{"formula": "Sc3MnS4", "sg": "No. 160", "xc": "the learned potential PET-OMATPES, at its own relaxed structure and not DFT's", "MLIP-optimized volume [A^3/atom]": 18.35, "energy of formation from structural optimisation using only a machine-learning force field [eV per atom]": -1.824, "energy relative to competing phases after MLIP-only relaxation [meV/atom]": 102}